Simulation summary

r2SCAN run on Ir4MgZnAl2 (space group #139) finished: energy of formation = -0.73 eV/atom
PBEsol run on RbLi2SbCl6 (space group R-3) finished: bulk modulus = 15 GPa
PBEsol run on calcium pyrotantalate (Ca2Ta2O7) (space group #227), +2% (001) biaxial strain finished: theoretical band gap = 2.28 eV
PET-OMAD-S (machine-learned potential) run on orthorhombic lanthanum titanium trioxide (space group #62), +1.6% [001] uniaxial strain finished: energy relative to the unstrained cell = 0.742 meV/atom, uniaxial stress, positive in tension = 0.975 GPa